DFT (LDA) run on SnCdSi2O7 (space group C2), substitutional indium on the silicon site, 1-in-6 replacement (remark: doubtful: it includes the strain energy of another functional's geometry) finished: ΔE_sub = 7.02 eV
DFT-PBE run on LiGaSe2 (space group P-4m2), Na substituting for Li, 1 in 8 (remark: doubtful: it includes the strain energy of another functional's geometry) finished: ΔE_sub = 0.59 eV
DFT-PBEsol run on Al (space group I4/mmm), Si substituting for Al, 1 in 36 finished: ΔE_sub = 0.28 eV
PET-OMat-S+D3(BJ) (machine-learned potential) run on Ga2TeSe (space group P-6m2), As substituting for Te, 1 in 8 finished: ΔE_sub = 0.69 eV
PET-MAD-S 1.6 (machine-learned potential) run on Mo2WNbS8 (space group P3m1), substitutional bismuth on the molybdenum site (site 2 of 2), 1-in-6 replacement (remark: doubtful: it includes the strain energy of another functional's geometry) finished: ΔE_sub = 5.44 eV
PBE+D3(BJ) run on MoWS2Se2 (space group P3m1), substitutional niobium on the tungsten site, 1-in-4 replacement finished: ΔE_sub = -0.82 eV
DFT (LDA) run on ordered Ge0.625Si0.375 (space group P3m1), substitutional aluminum on the germanium site (site 2 of 5), 1-in-20 replacement finished: ΔE_sub = 0.39 eV
PET-MAD-S 1.6 (machine-learned potential) run on GeSiCSn (space group R3m), substitutional gallium on the germanium site (3-fold site), 1-in-8 replacement finished: ΔE_sub = 0.37 eV